Calculated properties

| formula | space group | case | functional | remark | result |
|---|---|---|---|---|---|
| Rh₂PdSn | No. 139 | - | r2SCAN meta-GGA | - | ΔEf -0.3 eV/atom |
| Zr₂CuAs₄ | No. 115 | - | HSE12s+SOC | - | near-Fermi-level density of states (DOS, window half-width ≈ 0.2 eV) 0.159 states/eV per atom |
| Ca₂Al₂Se₅ | No. 164 | +0.5% biaxial strain parallel to (0001) | HSE06+D3 | - | theoretical energy band gap 1.7 eV |
| YNi₂GeP | No. 107 | cell parameters taken from YRu₂GeP | r2SCAN meta-GGA | - | near-Fermi-level density of states (DOS, window half-width ≈ 0.2 eV) 0.443 states/eV per atom; orientationally averaged unscreened plasma frequency 4.783 eV; intraband plasma energy for polarisation parallel to the basal plane 4.241 eV; bare c-axis plasma frequency ωp,c 5.715 eV; directionally averaged resistivity–mean free path product 12.91 10⁻¹⁶ Ω m²; ab-plane ρ × λ 15.22 10⁻¹⁶ Ω m² |
| LuMgNO | No. 123 | - | DFT (PBEsol) | - | B0 167 GPa |
| Sr₂MgS₃ | No. 164 | - | PET-OMat-S (machine-learned potential) | - | B0 54 GPa |
| La3Zn2Si | Cmmm | - | DFT (PBEsol) | - | polycrystalline longitudinal sound velocity 3.692 km s⁻¹; polycrystalline shear wave velocity 1.887 km s⁻¹; elastic Debye temperature θD 215.8 K |
| ordered ZnSe₀.₅Te₀.₅ | No. 156 | - | r2SCAN meta-GGA | - | ρ 5.463 g/cm^3; average nearest-neighbor distance 2.518 angstrom; a-axis lattice constant 4.163 angstrom; unit-cell parameter c 13.66 angstrom; average nearest-neighbor distance at the 4-coordinate Zn site 2.555 angstrom |
| LaZn₂Ga₃ | No. 191 | - | HSE06 hybrid DFT | - | lowest ω_opt(Γ) (< 0 if imaginary) 45.95 cm^-1 |
| Cu₂GeSTe₂ | No. 44 | uniaxial strain ε = +3% along [001] | vdW-DF-cx | - | theoretical energy band gap 0.0 eV |
| RbCa2Cl5 | Immm | at 3 GPa | HSE06 hybrid DFT | - | theoretical energy band gap 6.1 eV |
| ScZrRuIr | F-43m | - | HSE06 hybrid DFT | - | Voigt-Reuss-Hill Poisson ratio ν_VRH 0.273; polycrystalline longitudinal sound velocity 5.581 km s⁻¹; polycrystalline shear wave velocity 3.121 km s⁻¹; elastic Debye temperature θD 403.3 K |
| TiNiCo₄ | No. 216 | cell parameters taken from TiIrCo₄ | r2SCAN meta-GGA | doubtful; without LO-TO splitting | top zone-centre optical mode 367 cm^-1 |
| ordered SrBr₀.₂₅Cl₁.₇₅ | No. 6 | - | DD-RSH-CAM | - | theoretical energy band gap 8.4 eV |
| TiNiSb | No. 129 | - | HSE06 hybrid DFT | without LO-TO splitting | top zone-centre optical mode 249 cm^-1 |
| CaAlF₆ | No. 225 | - | r2SCAN meta-GGA | without LO-TO splitting | top zone-centre optical mode 600 cm^-1 |
| WTi₃CN | No. 38 | - | HSE06 hybrid DFT | - | ΔEf -0.9 eV/atom |
| C₃S₂ | No. 64 | at 1 GPa | rVV10 | - | cell volume per atom 19 Å^3/atom |
| ordered K₀.₅Na₀.₅F | No. 166 | - | SCAN+rVV10 | - | cell volume per atom 22 Å^3/atom |
| NbPtAl₂ | No. 123 | uniaxial strain ε = +0.75% along [001] | SCAN | doubtful: it relaxed to a cell whose proportions differ from the given one's by over 8% | near-Fermi-level density of states (DOS, window half-width ≈ 0.2 eV) 0.417 states/eV per atom; ⟨vF⟩ 5.440 10⁵ m/s; E(ε) − E(0) 0.424 meV per atom; uniaxial stress σ (positive in tension) 0.873 GPa |
| W₆MoSn | No. 200 | - | r2SCAN meta-GGA | - | ρ 16.63 g/cm^3; average nearest-neighbor distance 2.596 angstrom; a-axis lattice constant 5.087 angstrom; average nearest-neighbor distance at the 14-coordinate W site 2.956 angstrom |
| inverse perovskite Sr₃SnO | - | -1.2% biaxial strain parallel to (001) | MACE-MPA-0 (machine-learned potential) | - | E(ε) − E(0) 2.516 meV per atom; average in-plane normal stress (+ tensile, − compressive) -1.253 GPa |
| Ca₃Tl₃SeS₂Cl₃ | No. 8 | uniaxial strain ε = +2% along [100] | r2SCAN meta-GGA | - | theoretical minimum vertical band gap 3.120 eV |
| FeAu7 | Fm-3m | - | HSE06 hybrid DFT | not the ground state | near-Fermi-level density of states (DOS, window half-width ≈ 0.2 eV) 0.720 states/eV per atom; spin polarization around the Fermi energy -62.91 %; maximum spin magnetic moment on a single atom 3.605 μ_B |
| Ta₂CoAl₃ | No. 166 | - | r2SCAN meta-GGA | - | cell volume per atom 15 Å^3/atom |
| NiSnF₆ | No. 148 | - | HSEsol | - | theoretical energy band gap 5.2 eV |
| TiZrSnS6 | Cm | +1.6% biaxial strain in the (001) plane | r2SCAN+D3(BJ) | - | E(ε) − E(0) 3.116 meV per atom; average in-plane normal stress (+ tensile, − compressive) 1.372 GPa |
| Si5CGe4 | R3m | -3% uniaxial strain along [0001], other dimensions held | DFT (PBEsol) | without LO-TO splitting | top zone-centre optical mode 761 cm^-1 |
| K2PbHfTe4 | P2/m | at 1 GPa | BLYP | - | theoretical energy band gap 0.5 eV |
| GaAlB₃N₅ | No. 160 | +1.5% biaxial strain parallel to (0001) | HSEsol | - | cell volume per atom 8 Å^3/atom |
| PtAl₃ | No. 164 | - | r2SCAN meta-GGA | doubtful | bare c-axis plasma frequency ωp,c 6.070 eV |
| ZnTiO3 | P-1 | +2% biaxial strain in the (001) plane | rigid-ion Morse (force field) | - | E(ε) − E(0) 4.209 meV per atom; average in-plane normal stress (+ tensile, − compressive) 2.327 GPa |